{"formula": "adlayer of iPr-amd on Al/Cu-terminated η2-CuAl(001) (axes b < c < a)", "case": "1.48 nm² cell, iPr-amd: N,N'-diisopropylacetamidinate", "xc": "rev-vdW-DF2", "work function for an areal density of 0.7 adsorbates per nm² [eV]": 3.31, "average Bader charge per adsorbate at a coverage of 0.7 nm⁻² [e]": -1.00, "work function for an areal density of 1.4 adsorbates per nm² [eV]": 2.84, "average Bader charge per adsorbate at a coverage of 1.4 nm⁻² [e]": -1.02, "work function for an areal density of 2.0 adsorbates per nm² [eV]": 2.52, "average Bader charge per adsorbate at a coverage of 2.0 nm⁻² [e]": -1.03}
{"formula": "initially bare Au(100), after adsorbing 8.9 I per nm²", "case": "1.34 nm² cell", "xc": "rev-vdW-DF2//r2SCAN+rVV10", "remark": "a rebuilt layer, which a real surface needn't reach; r2SCAN+rVV10 missed its lab check on level shifts", "vacuum level relative to the Fermi level [eV]": 5.89, "work function change relative to the unmodified surface [eV]": 0.59}
{"formula": "initially bare Pd(100), after adsorbing 13.2 Cl per nm²", "case": "1.21 nm² cell", "xc": "rev-vdW-DF2//r2SCAN+rVV10", "remark": "a rebuilt layer, which a real surface needn't reach; its electronic state is in doubt; r2SCAN+rVV10 missed its lab check on level shifts; r2SCAN+rVV10's magnetism here may be an artefact", "vacuum level relative to the Fermi level [eV]": 6.06, "work function change relative to the unmodified surface [eV]": 0.67}
{"formula": "AlOs", "sg": "Pm-3m", "case": "freestanding 1.05-nm-thick (100)-oriented thin film, 7 atomic layers, both faces Al-terminated", "xc": "PBEsol on rescaled r2SCAN geometries", "remark": "this method missed its lab check on elements' work functions", "workfunction ϕ [eV]": 3.13}